Calculated properties

low-cristobalite SiO2(101) (NH2 coverage: 4.9 nm⁻²), band of the scissor of NH2 bonded to Hf and Si (mixed with the scissor of NH2 bonded to Si; 2 modes per cell) at the reacting site after the step N-H* + HfCl4 → N-HfCl3* + HCl, cell covering 1.6 square nanometres
functional: GGA-PBEsol
remark: such values missed their lab check in r2SCAN+rVV10; one of several forms of this termination; the product may have lower forms
harmonic band position averaged over modes with intensities as weights: 1496 cm^-1

diamond cubic Si (Fd-3m), interstitial C next to interstitial O, charge 0, Cs symmetry, local vibrational mode: the 3rd highest of 5
functional: PBEsol at r2SCAN's lattice
ω_harm (64-site cell, 1 k-point): 726 cm^-1

β-Si3N4(0001) with 6.0 NH2 and 6.0 NH per nm², gain peak (mostly the bend of NH bonded to two Si) in the infrared difference spectrum (after less before, reacting groups only, field normal to the surface, 20 cm-1 line width) of the step N-H* + SiMe3Cl → N-SiMe3* + HCl, 1.5 nm² cell
functional: r2SCAN+rVV10
remark: such values missed their lab check in r2SCAN+rVV10; the product may have lower forms
harmonic vibrational frequency: 1273 cm^-1